Computed values

Formula  Space group  System  Method  Remark  Result  measured
CaGeSeO6  P312  -  r2SCAN  -  bulk modulus 130 GPa  -
Cu4Ba2SrCaBi4  C2/m  -  HSE06  -  volume 29 Å³ per atom  -
Hg2ZnTe3  Immm, no. 71  -  SevenNet-0 (machine-learned potential)  -  lowest optical phonon at the zone centre (negative if imaginary) -71.42 cm⁻¹  -
Mg3Y3PtCoAl  P-6, no. 174  -  MACE-MPA-0 (machine-learned potential)  -  lowest optical phonon at the zone centre (negative if imaginary) 76.46 cm⁻¹  -
C6H4BBrO2  C2/c, no. 15  -2.25% biaxial strain in the (001) plane, other dimensions held  rVV10  doubtful  hole mass (harmonic mean over directions) 2.948 m_e  -
MnCoSn2  P6/mmm, no. 191  spins up-up-down  LDA  -  largest spin moment on one atom 1.958 μB  -
Ca3YNP2  Immm, no. 71  -  r2SCAN  -  mean electron effective mass 0.29 electron masses  -
ScTaO4  P21  +4.5% shear strain between [100] and [010]  LAK  doubtful  mean electron effective mass 2.99 electron masses  -
KHgBr3  Pm-3m, no. 221  -  HSE06  -  Poisson's ratio (Hill average) 0.353; longitudinal speed of sound in a polycrystal 2.901 km/s; transverse speed of sound in a polycrystal 1.383 km/s; elastic Debye temperature 142.3 K  -
Ti2NbTe4  C2/m, no. 12  +2.25% biaxial strain in the (001) plane  HSE06  -  net magnetic moment 0.4 μB per atom  -
Ag2ZnAsSeS3  Cc, no. 9  -  WC  doubtful: it includes the strain energy of another functional's geometry  energy relative to the P1 order 6.216 meV/atom  -
Sc2TiInO6  R3, no. 146  at 6 GPa  LAK  -  net magnetic moment 0.1 μB per atom  -
Y4AsP2Se  P2/m, no. 10  -  r2SCAN  -  theoretical band gap 0.0 eV  -
Pd3Sb2  Ibam, no. 72  -  LDA  -  density of states within about 0.2 eV of the Fermi level 0.405 states/eV per atom  -
BiVCl6  R-3, no. 148  +1% uniaxial strain along [0001]  r2SCAN  -  largest spin moment on one atom 1.862 μB; energy relative to the unstrained cell 0.272 meV/atom; uniaxial stress, positive in tension 0.418 GPa  -
ordered Mg0.5Zn0.5Na2SiSe4  Amm2, no. 38  at 2 GPa  r2SCAN  doubtful  hole mass (harmonic mean over directions) 1.005 m_e  -
BaCuAlH6  F-43m, no. 216  -  LDA  -  volume 11 Å³ per atom  -
Na2CuBr4  Cmmm  -  PET-OMat-S (machine-learned potential)  -  lowest optical phonon at the zone centre (negative if imaginary) -96.09 cm⁻¹  -
PdSnF6  R-3m, no. 166  -  PET-MAD-S 1.6 (machine-learned potential)  doubtful: the cell is unstable against strain in DFT  elastic constant C11 50.99 GPa; elastic constant C12 77.85 GPa; elastic constant C13 55.58 GPa; elastic constant C33 160.4 GPa; elastic constant C44 24.07 GPa  -
Ba2Mg4NiPt  Pm  -  PBEsol  -  volume 25 Å³ per atom  -
Ca2LaNbO6  C2/m  on the lattice of Sr2LaNbO6  sX-LDA  -  theoretical smallest direct gap 4.407 eV  -
Sc2In2Se3Te3  Pm  at 4 GPa  SCAN  -  density of states within about 0.2 eV of the Fermi level 0.254 states/eV per atom  -
La2GaAl2Pb  P-6m2, no. 187  -  PET-MAD-S 1.6 (machine-learned potential)  without LO-TO splitting  highest zone-center phonon frequency 319 cm⁻¹  -
Ba2GaO3Br  P4/nmm, no. 129  on the lattice of Ba2InO3Br  PBEsol  doubtful  hole mass (harmonic mean over directions) 2.494 m_e  -
W2CoPt2Ni  P4mm, no. 99  on the lattice of Fe2CoPt2Ni  r2SCAN  -  density of states within about 0.2 eV of the Fermi level 0.643 states/eV per atom; spin polarisation near the Fermi level -13.06 %; shear modulus (Hill average) 166.6 GPa; Young's modulus (Hill average) 435.7 GPa; elastic constant C11 652.5 GPa; elastic constant C12 173.7 GPa  -
V4FeZn  P4/mmm, no. 123  -  PBEsol  -  density 7.170 g/cm³; mean distance to the nearest neighbour 2.522 Å; lattice constant a 2.927 Å; lattice constant c 8.783 Å; mean distance from the V site to its first shell of neighbours 2.666 Å  -
potassium cyanide  Pmmn, no. 59  -  MACE-MPA-0 (machine-learned potential)  doubtful: it relaxed to a cell whose proportions differ from the given one's by over 8%  formation energy -0.3 eV per atom  KCN (Fm-3m): formation enthalpy -113 kJ/mol (298 K)
KAu2P  I-42d, no. 122  +1.5% biaxial strain in the (001) plane, other dimensions held  PBEsol  -  hole mass (harmonic mean over directions) 0.193 m_e; energy relative to the unstrained cell 2.080 meV/atom; mean in-plane stress, positive in tension 0.751 GPa  -
Ba2Sc2O5  P21/c, no. 14  -  HSE06  -  theoretical smallest direct gap 4.780 eV; median energy of the optical transitions 9.406 eV  -
BaFe4O7  P63/m  -  HSE12s  not the ground state  largest spin moment on one atom 4.306 μB  -
MgFeCl6  R-3, no. 148  spins ferromagnetic  PBEsol  -  density of states within about 0.4 eV of the Fermi level 0.475 states/eV per atom; spin polarisation near the Fermi level -86.87 %; largest spin moment on one atom 1.630 μB  -
ordered In0.5Ga0.5Bi  Pmm2, no. 25  on the lattice of InGaSb2  WC  -  theoretical band gap 0.0 eV  -